r2SCAN+rVV10 gives a neutral Ca atom on Al's site in clean (11-20) surface of AlN (1.07 nm² cell) (remark: includes a rearrangement of the surface; charges from the smooth valence density) a Bader charge of the Ca atom (in the top atomic layer) of 1.53 e, a Bader charge of the Ca atom (in the second atomic layer) of 1.45 e, a Bader charge of the Ca atom (in the third atomic layer) of 1.42 e and a Bader charge of the Ca atom (in the fourth atomic layer) of 1.41 e.